Formula  Space group  Functional  Bulk modulus [GPa]  experiment
Sc2Zr3C4  C2/m  PBEsol  160  -
RbKGe2H6  Pm  PET-OMat-S+D3(BJ) (machine-learned potential)  13  -
Pt2AuCu  R-3m  PET-OMAD-S (machine-learned potential)  210  -
Mg2Pb3S4Se  R-3m  PET-MAD-S 1.6 (machine-learned potential)  61  -
Mg2CdZnO4  I-42m  MACE-MPA-0 (machine-learned potential)  102  -
CaRuCoAs2  I-4m2  PBEsol  68  -
KLi2As  Pmmn  PBEsol  21  -
CaSnN2  R-3m  PBEsol  153  -
Ti3CN2  P4/nmm  PBEsol  290  -
AlGa5PAs2Sb3  Cm  MACE-MPA-0 (machine-learned potential)  55  -
B2 YRh  Pm-3m  PET-OMat-S (machine-learned potential)  107  -
Ac4O4Br3Cl  I4mm  MACE-MPA-0 (machine-learned potential)  60  -
Ga4NPAs2  I-42m  r2SCAN  94  -
CaY6Se8  Fm-3m  PET-MAD-S 1.6 (machine-learned potential)  64  -
CuPt7Au  Imm2  PET-OMAD-S (machine-learned potential)  242  -
IrRhGa8Al2  I422  PET-OMat-S (machine-learned potential)  94  -
chalcopyrite silver aluminum sulfide  -  PBEsol  75  -
NbRuCoAg  Pmmm  PBEsol  227  -
Co4Zn  I4/m  MACE-MPA-0 (machine-learned potential)  171  -
BaSr4SnS6  C2/m  PET-MAD-S 1.6 (machine-learned potential)  51  -
LaInZnSe3  P21/m  PBEsol  26  -
tetragonal potassium azide  I4/mcm  r2SCAN  25  bulk modulus 18.6 GPa
Sr3CaPd2Ni2As8  Cm  MACE-MPA-0 (machine-learned potential)  68  -
Li2MgZrSe4  P2/m  r2SCAN  48  -